isolated slab with 6 metal-atom layers built from bulk P21/c ZrO2 in the (-111) orientation, with 2 H2O taken up on each face per 44 Å² cell; one-shot HSE06 on r2SCAN+rVV10 orbitals and geometries (remark: not checked against measurements; sensitive to the arrangement of H); ionization energy shift with respect to the bare film (referenced to the bulk band edge, average of both faces) -0.54 eV
unsupported 5-cation-layer Hf0.5Zr0.5O2 (101) slab cleaved from the tetragonal P42/nmc phase, indexed on a 3.6 × 3.6 × 5.2 Å cell, Hf and Zr in alternate planes, with 6 H2O taken up on each face per 45 Å² cell; one-shot HSE06 on r2SCAN+rVV10 orbitals and geometries (remark: not checked against measurements; some molecules are loosely bound and turn easily; sensitive to the arrangement of H); ionization energy shift with respect to the bare film (referenced to the bulk band edge, average of both faces) -1.91 eV